Simulation summary

1. niobium arsenide [I41md], +2.25% shear strain between [100] and [001]: HSE03 strain energy 2.189 meV per atom, shear stress τ 1.984 GPa
2. Al2Ga3In2P7 [R3m]: MACE-MPA-0 (machine-learned potential) atomic volume 22 Å^3/atom
3. Ru2TaZr [P4/mmm], +1.2% uniaxial strain along [100]: PET-OMat-S (machine-learned potential) atomic volume 17 Å^3/atom
4. Ba2OsN2 [I4/mmm]: r²SCAN calculated band-gap energy 0.3 eV